First-principles data

PET-MAD-S 1.6 (machine-learned potential) run on trigonal NTaV [P-3m1] (remark: without LO-TO splitting) finished: ω_max(Γ) = 589 cm^-1
hybrid DFT (HSE06) run on In4Pb3GeTe4 [Cm] (remark: doubtful: it includes the strain energy of another functional's geometry) finished: formation energy from the elements = -0.18 eV/atom
PBE0 run on Cu2InAlSe4 [I-42m] finished: V/N = 23.3 Å3/atom
DFT (r2SCAN) run on Cd3Zn3S2Te4 [Cm], +1.5% biaxial strain in the (001) plane, other dimensions held finished: lowest Γ-point phonon frequency excluding acoustic modes (imaginary reported as negative) = 26.76 cm^-1
PET-OMAD-S (machine-learned potential) run on CSi5 [I-4m2] finished: V/N = 16.3 Å3/atom
AM05 run on BaCuSnGe2 [I4mm] finished: formation energy from the elements = -0.39 eV/atom
DFT (PBEsol) run on L12 GeMn3, biaxial ε∥ = -1%, (001) plane finished: V/N = 11.5 Å3/atom
DFT (PBEsol) run on tetragonal Mn2Si2Y [I4/mmm], lattice fixed to that of ScMn2Si2 finished: magnetic moment per atom = 0.64 μ_B/atom
r2SCAN+rVV10 run on monoclinic Ge3Se2Sn3Te4 [Cm], at a pressure of 1.5 GPa finished: maximum first-shell bond length around germanium = 3.071 Å, (V − V0)/V0 = -3.798 %
HSE12s run on V3Cu2 [I4/mmm] finished: V/N = 12.5 Å3/atom
PET-OMAD-S (machine-learned potential) run on trigonal CGe3 [P-3m1] finished: bulk modulus B0 = 95 GPa
DFT (r2SCAN) run on rhombohedral Mn5Si [R32] (remark: doubtful) finished: lowest Γ-point phonon frequency excluding acoustic modes (imaginary reported as negative) = 126.4 cm^-1